When Ni2P5O15 (P2/c) is calculated with HSE06, the computed band gap is 0.00 eV.

We ran r2SCAN on La1 Mg4 Ru1 (Pmma) and found that its computed band gap is 0.00 eV.

When CuP3O9 (P212121) is calculated with HSE06, the computed band gap is 2.47 eV.

We ran HSE06 on LiAg2SbCl6 (R3) and found that its computed band gap is 4.03 eV.

We ran r2SCAN on Mo5 V1 W6 (Immm) and found that its computed band gap is 0.00 eV.

When NaGaSbH (P3m1) is calculated with r2SCAN, the computed band gap is 1.22 eV.

We ran HSE06 on Br7 F1 Pu3 (Cm) and found that its computed band gap is 0.18 eV.

We ran HSE06 on Au2 F12 Mg1 (P-4m2) and found that its computed band gap is 3.53 eV.